Calculated properties

DFT-r2SCAN predicts that SrCuOTe (Cmcm) has a calculated band-gap energy of 0.00 eV.
DFT-PBE gives tungsten trioxide (Pm-3m) (-3% uniaxial strain parallel to [001]) a calculated band-gap energy of 0.59 eV. Experiment gives unstrained WO3 (P21/c) a band gap of 2.7 eV (indirect).
AM05 predicts that ThCr2Si2-type LaPd2As2 (+4.5% biaxial strain parallel to (001), zero out-of-plane strain) has a calculated band-gap energy of 0.00 eV. In the lab, unstrained LaPd2As2 (ThCr2Si2 type, collapsed tetragonal, I4/mmm) shows a band gap of 0 eV (a metal, no gap).
DFT (LDA) gives a sheet of SnSe2 a calculated band-gap energy of 0.66 eV.
r2SCANh predicts that tetragonal PbTiO3 (P4mm) (-2% biaxial strain in the (001) plane) has a calculated band-gap energy of 3.08 eV.
DFT (LDA) gives CoAu2Ag (Pmm2) (ε_biax = +1% in the (001) plane) a calculated band-gap energy of 0.00 eV.
RPBE predicts that titanium dioxide (P4_2/mnm) (in the unit cell of HfO2) has a calculated band-gap energy of 1.62 eV. Experiment gives unstrained TiO2 (rutile, P42/mnm) a band gap of 3.0 eV.
HSE06@PBE predicts that ZrSi5N8 (I-4) has a calculated band-gap energy of 4.64 eV.
DFT-PBE predicts that Ti2Sn (P63/mmc) (-1% biaxial strain in the (0001) plane) has a calculated band-gap energy of 0.00 eV.
RPBE predicts that Ni2Zn3Si (Fd-3m) (at p = 3 GPa) has a calculated band-gap energy of 0.00 eV.
DFT-r2SCAN predicts that ordered Sc0.5In0.5N (Cm) ([010] axis strained by -2.25%, remaining dimensions unchanged) has a calculated band-gap energy of 1.77 eV.
PBE+D3(BJ) predicts that CuGaSTe (I212121) (-2.4% biaxial strain in the (010) plane, other dimensions held) has a calculated band-gap energy of 0.40 eV.